Computed values

revPBE run on ordered SrHf0.5Zr0.5O3 in I4/m, No. 87 finished: CBM effective mass = 0.68 m0
PBE run on ordered LuSi2Ta0.5Nb0.5O8 in P-4m2, No. 115 finished: CBM effective mass = 2.01 m0
PBEsol run on MgCdZn2S4 in P3m1 finished: CBM effective mass = 0.18 m0
PBEsol run on In3AsP2 in Cmc21, No. 36 finished: CBM effective mass = 0.03 m0
r²SCAN+rVV10 run on In6P3SbAs2 in P31m, No. 157 finished: CBM effective mass = 0.04 m0
PBE+D3(BJ) run on HfSn2S6 in C2/m, sheet, 2 layers finished: CBM effective mass = 1.09 m0
LDA run on ordered Cd0.5Zn0.5ClBr in Cm, No. 8, two-dimensional crystal, 2 monolayers finished: CBM effective mass = 0.31 m0
r²SCAN+D4 run on ordered Sb2Se1.5S0.5Te in Pm, No. 6 finished: CBM effective mass = 0.77 m0
PBE+D3(BJ) run on Sb2SSeI2 in Pmc21 finished: CBM effective mass = 0.31 m0
r2SCAN run on ordered Sn0.5Ge0.5Se0.5Te0.5 in R3m, No. 160 (remark: doubtful: the gap is so narrow that the bands may be inverted) finished: CBM effective mass = 0.30 m0
LDA run on monoclinic indium monoselenide in C2/m, No. 12 (remark: doubtful) finished: CBM effective mass = 0.20 m0; vs lab value: InSe (phase not stated): electron mass 0.143 m_e
PBEsol run on ordered Rb0.5K0.5CuO2 in Amm2, No. 38 finished: CBM effective mass = 1.34 m0
LDA run on ordered MoS0.75Te0.25Se in Pm, No. 6 (remark: doubtful) finished: CBM effective mass = 0.57 m0
PBE run on ordered CdS0.2Se0.8 in R3m, No. 160 finished: CBM effective mass = 0.06 m0
PBE+D3(BJ) run on BiSbTe3 in R3m, No. 160, two-dimensional crystal, 3 monolayers finished: CBM effective mass = 0.09 m0
PBEsol run on Y4Ti3SnO14 in R-3m, No. 166 finished: CBM effective mass = 1.51 m0
r2SCAN run on Cs2RbSn3I9 in P-3m1, No. 164 finished: CBM effective mass = 0.09 m0
PBEsol run on ordered Mg0.5Zn0.5O in Pmmm, No. 47 finished: CBM effective mass = 0.27 m0
PBE run on InAl2B3N6 in Cm, No. 8 finished: CBM effective mass = 0.50 m0
PBE run on Mg2CdZn3O6 in R3, No. 146 finished: CBM effective mass = 0.21 m0
PBE+D3(BJ) run on SnPtS2Se2 in C2/m, No. 12 (remark: doubtful: the gap is so narrow that the bands may be inverted) finished: CBM effective mass = 0.44 m0
PBE+D3(BJ) run on P-gold(I) bromide, two-dimensional crystal, 2 monolayers finished: CBM effective mass = 0.76 m0
r2SCAN run on BiSbSeTe2 in P2/m, No. 10, two-dimensional crystal, 2 monolayers finished: CBM effective mass = 0.10 m0
PBE+D3(BJ) run on β-gallium(II) sulfide finished: CBM effective mass = 0.58 m0